Calculated properties

r²SCAN run on K2MnHgCl6 [P-1] (remark: not the ground state) finished: length of lattice vector a = 7.040 angstrom, unit-cell parameter b = 7.128 angstrom, c-axis lattice parameter = 7.198 angstrom